First-principles data

* InGaZnO$_{4}$ in the amorphous phase, Zn atom (bonded to 5 O; 3.42 Å from the defect) at interstitial H (charge -1; as H on metal; nearest metals Zn at 1.7 Å, Zn at 1.7 Å, Ga at 2.8 Å, Zn at 3.4 Å and Ga at 3.5 Å): LAK on r²SCAN geometries (remark: such values missed their lab check; a learned potential made the glass; usually not the lowest form at this charge; includes a lasting rearrangement of the glass) ⁶⁷Zn NQCC (C_Q) -25.1 MHz
* adsorbate-free Cu(100) surface, ordered monolayer of the alkyne C10H18 (R-C≡CH → RCC* + ½ H2, R = octyl), 4.51 × 10¹⁴ molecules/cm², 2 per cell: BEEF-vdW on rev-vdW-DF2 geometries (remark: this kind of calculation missed its lab check; such changes were mostly too negative) work function change upon coating -1.63 eV
* gaseous Mg(EtCp)2, name: bis(ethylcyclopentadienyl)magnesium: binary-encounter-Bethe (BEB) theory on Hartree-Fock orbitals with an ωB97M-V threshold (remark: not checked against measurements) k$_{iz}$ (Maxwellian, T$_{e}$ = 2 eV) 1.6e-15 m³/s, k$_{iz}$ (Maxwellian, T$_{e}$ = 3 eV) 9.9e-15 m³/s, k$_{iz}$ (Maxwellian, T$_{e}$ = 5 eV) 5.3e-14 m³/s, k$_{iz}$ (Maxwellian, T$_{e}$ = 10 eV) 2.5e-13 m³/s
* gold [Fm$\bar{3}$m], interstitial hydrogen diffusion, over-barrier hopping only, P_H$_{2}$ = 1 bar, extrapolated from the dilute limit, compound precipitation ignored: RPBE + harmonic transition-state theory on rescaled r²SCAN geometries and vibrations (remark: the same calculation in r2SCAN missed its lab check on activation energies) log₁₀[Φ/(atoms m⁻¹ s⁻¹)] at 100 °C 4.4, log₁₀[Φ/(atoms m⁻¹ s⁻¹)] at 400 °C 11.1, log₁₀[Φ/(atoms m⁻¹ s⁻¹)] at 800 °C 14.3
* reaction SiC* → C* + Si* on Si-terminated CoSi2(111): harmonic transition-state theory on optB88-vdW//rev-vdW-DF2 (remark: the same calculation in rev-vdW-DF2 missed its lab check on barriers) lg(k$_{fwd}$/s⁻¹) at 200 °C 2.4, lg(k$_{fwd}$/s⁻¹) at 300 °C 4.2, lg(k$_{fwd}$/s⁻¹) at 400 °C 5.5
* β-Si3N4(0001) with 6.0 NH2 and 6.0 NH per nm², etch step (*N)SiF3 + H2O(g) + H2O(g) → *NH + H2O(g) + SiF3(OH)(g) (H2O breaking the last Si-N back bond, with a second H2O as the proton's relay; once the site has reacted with 2 HF; the site also has a dative bond), 1.50 nm² cell: r²SCAN+rVV10 (remark: not checked against measurements; other bonds change too; the reference surface relaxed to a lower form) ΔE (separated reactants → separated products) -0.22 eV
* one Li atom on free-standing monolayer h-BN with a single B vacancy, at 6% biaxial tension: RPBE on r²SCAN+rVV10 geometries (remark: the same calculation in r2SCAN+rVV10 missed its lab check) binding energy at the most stable site, relative to the free atom (positive = bound) 4.75 eV, energy of the transition state for crossing the sheet, with the free atom as zero -4.09 eV, most favourable site energy, adatom on the perfect sheet taken as zero -4.79 eV, relative energy of the pass-through transition state (zero: adatom on pristine sheet) -4.13 eV
* amorphous In-Ga-Zn oxide (In:Ga:Zn = 1:3:6), O atom (bonded to 4 Zn; 3.80 Å from the defect) at interstitial H (charge +1; as a hydroxyl; nearest metals Zn at 2.4 Å, Zn at 2.5 Å, Zn at 2.5 Å, Zn at 2.6 Å and Ga at 2.8 Å): LAK on r²SCAN geometries (remark: such values missed their lab check; a learned potential made the glass) C_Q(¹⁷O) 3.05 MHz